First-principles data

## Hf2N2Zr [R3m]
PET-OMat-S (machine-learned potential) results
lowest optical phonon at the zone centre (negative if imaginary): 93.66 cm⁻¹

## IrSi2 [C2/m]
MACE-MPA-0 (machine-learned potential) results
lowest optical phonon at the zone centre (negative if imaginary): 79.65 cm⁻¹

## Bi6O12W [R-3]
PET-OMat-S (machine-learned potential) results
lowest optical phonon at the zone centre (negative if imaginary): 64.96 cm⁻¹

## O2P2Se3Sr2 [C2/m]
MACE-MPA-0 (machine-learned potential) results
lowest optical phonon at the zone centre (negative if imaginary): -128.1 cm⁻¹

## Cs4BeAs2 [R-3m]
SevenNet-0 (machine-learned potential) results
lowest optical phonon at the zone centre (negative if imaginary): 30.92 cm⁻¹

## Cu6In2SbSn [P-6m2]
PET-OMat-S (machine-learned potential) results
lowest optical phonon at the zone centre (negative if imaginary): 22.34 cm⁻¹

## Ba4NiAgO8 [Cmmm]
SevenNet-0 (machine-learned potential) results
lowest optical phonon at the zone centre (negative if imaginary): 76.83 cm⁻¹

## Ba2BiSbZn [Cmc21]
PET-OMat-S (machine-learned potential) results
lowest optical phonon at the zone centre (negative if imaginary): 38.74 cm⁻¹

## V3PdN [Pm-3m]
HSE06 hybrid DFT results
lowest optical phonon at the zone centre (negative if imaginary): 160.4 cm⁻¹

## Al2Co8MoTa [P3m1]
SevenNet-l3i5 (machine-learned potential) results
lowest optical phonon at the zone centre (negative if imaginary): -48.54 cm⁻¹

## Cd2SnGeAs4 [I-42m]
SevenNet-l3i5 (machine-learned potential) results
lowest optical phonon at the zone centre (negative if imaginary): 46.53 cm⁻¹

## AuK2 [P6/mmm]
PET-OMAD-S (machine-learned potential) results
lowest optical phonon at the zone centre (negative if imaginary): 57.27 cm⁻¹